First-principles data

## trigonal CsYMnBr6 in P312, (11-20) facet, slab thickness = 3.5 Å
LDA results
remark: doubtful: it includes the strain energy of another functional's geometry
surface energy: 0.2 J/m2

## monoclinic Pt11Al5 in P2/m, neutral missing Al atom (v_{Al}) (next to 2 Al and 10 Pt), periodic cell with 32 atoms
HSE06 results
density of states within about 0.4 eV of the Fermi level: 0.370 states/eV per atom